When N replacing O near the interface of an amorphous HfO$_2$ layer on amorphous InGa$_3$Zn$_2$O$_8$ (interface 1, depth 0.6 Å into a-InGa$_3$Zn$_2$O$_8$, CN(Ga) = 1, CN(Hf) = 1, CN(Zn) = 1) is calculated with HSE06 hybrid DFT (remark: one site in one model; the glass itself may hold the carrier; includes a wider rearrangement of the stack; not converged with the cell's size; this method missed its lab check; includes rebonding), the Franck–Condon (vertical) transition level from charge +2 to +3, above E$_v$ of a-InGa$_3$Zn$_2$O$_8$ is 0.43 eV, the ionic relaxation energy in charge state +3 after a vertical transition from charge state +2 is 2.04 eV and the ΔQ (+3/+2) is 16.0 amu^½ Å.
When In_i near the a-Al$_2$O$_3$/a-InGa$_3$Zn$_2$O$_8$ interface (1.7 Å past interface 1 into the amorphous InGa$_3$Zn$_2$O$_8$, for q = +3 bound to 5 O, for q = +1 bound to 3 O + 1 Zn) is calculated with HSE06 hybrid DFT (remark: one site in one model; one charge is only metastable; the glass itself may hold the carrier; includes a wider rearrangement of the stack; not converged with the cell's size; this method missed its lab check; includes rebonding), the Franck–Condon (vertical) transition level from charge +2 to +3, above E$_v$ of a-InGa$_3$Zn$_2$O$_8$ is 0.89 eV, the ionic relaxation energy in charge state +3 after a vertical transition from charge state +2 is 2.56 eV and the ΔQ (+3/+2) is 27.9 amu^½ Å.